We ran r²SCAN+rVV10//rev-vdW-DF2 on the reaction NbBr* → Nb* + Br* on Si-terminated NbSi2(10-12) (remark: this method puts whole depositions too far uphill; the surface itself rearranges) and found that its surface reaction energy ΔE, each adsorbate in its own cell is 0.55 eV. We ran RPBE//rev-vdW-DF2 on the decomposition of surface-bound CH3CHCHC to surface-bound CH2CHCHC and hydrogen adatom on Ru(10-11) (remark: not checked against measurements) and found that its surface reaction energy ΔE, each adsorbate in its own cell is -0.23 eV. When F atom transfer from adsorbed Al(CH3)F to the Al-terminated Al3Ta(110) surface, leaving Al(CH3)* is calculated with r²SCAN+rVV10//rev-vdW-DF2 (remark: this method puts whole depositions too far uphill), the surface reaction energy ΔE, each adsorbate in its own cell is 0.76 eV. We ran RPBE//rev-vdW-DF2 on CH2N_ad → HCN_ad + H_ad on Al-terminated γ-TiAl (110) (remark: not checked against measurements) and found that its surface reaction energy ΔE, each adsorbate in its own cell is -0.01 eV. When the reaction Hthd → C11H19O2* + H* (by C-H scission; Hthd = 2,2,6,6-tetramethyl-3,5-heptanedione (enol)) on clean molybdenum (110) surface (1.54 nm² cell) is calculated with r²SCAN+rVV10 (remark: not checked against measurements), the energy change from isolated reactants to adsorbed products, surface annealed is -3.47 eV. We ran optB88-vdW//rev-vdW-DF2 on the reaction Mo(N(CH3)2)3(NH3)* → Mo(N(CH3)2)3* + NH3* on Mo/N-terminated β-Mo2N(001) (remark: this method puts whole depositions too far uphill; the program warned about an electronic state) and found that its surface reaction energy ΔE, each adsorbate in its own cell is -1.13 eV. When the reaction CH2C* → CH2* + C* on Si-terminated TiSi(210) (axes b < c < a) is calculated with rev-vdW-DF2 (remark: not checked against measurements; the surface itself rearranges), the surface reaction energy ΔE, each adsorbate in its own cell is 0.58 eV. We ran RPBE//rev-vdW-DF2 on the reaction Sc(CH3C(CH2)CH3)Cp2* → ScCp2* + CH3C(CH2)CH3* on Al/Sc-terminated Al3Sc(111) (remark: this method puts whole depositions too far uphill) and found that its surface reaction energy ΔE, each adsorbate in its own cell is -0.38 eV. When CHCHCHCC* dissociation into CHCHCC* and CH* on Cu(111) is calculated with rev-vdW-DF2 (remark: not checked against measurements), the surface reaction energy ΔE, each adsorbate in its own cell is 1.36 eV. When the reaction SiH2Cl2* → SiH2Cl* + Cl* on Co/Si-terminated CoSi(100) precovered with 8.5 Cl per nm² (1.17 nm² cell) is calculated with r²SCAN+rVV10//rev-vdW-DF2 (remark: not checked against measurements; the surface itself rearranges; it may split as it lands; the layer rearranges into a higher form than its reference, and a lower one may exist; the slab's lower magnetic state isn't used), the surface reaction energy ΔE, each adsorbate in its own cell is 1.59 eV. When the reaction of adsorbed N,N'-diisopropylacetamidinate with adsorbed NH3 to give adsorbed N,N'-diisopropylacetamidine and adsorbed NH2 on Co(0001) (HiPr-amd: N,N'-diisopropylacetamidine, iPr-amd: N,N'-diisopropylacetamidinate) is calculated with RPBE//rev-vdW-DF2 (remark: not checked against measurements), the surface reaction energy ΔE, each adsorbate in its own cell is 0.68 eV. When the reaction O-H* + Hf(NMe2)4 → O-Hf(NMe2)3* + HNMe2 (Hf(NMe2)4 = tetrakis(dimethylamido)hafnium) at a full inhibitor layer of ethanethiol (bound by EtSH + OH* → C2H5S* + H2O; 3.3 per nm²), less one molecule per cell, on amorphous HfO2 film surface with an areal OH density of 6.7/nm² (1.19 nm² cell) is calculated with HSE06-D3(BJ)//r²SCAN+rVV10 (remark: not checked against measurements; one patch of a glass that a learned potential made), the reaction energy to the adsorbed products, relative to the separated reactants is -1.91 eV.